Calculated properties

Formula, Space group, Theory, Remark, Result
Bi2Sr2CdCu2O8, I4/mmm, LDA (VWN), doubtful, density of states within about 0.4 eV of the Fermi level 0.170 states/eV per atom
B2NP, "P-6m2, no. 187", rev-vdW-DF2, without LO-TO splitting, highest zone-center phonon frequency 1338 cm-1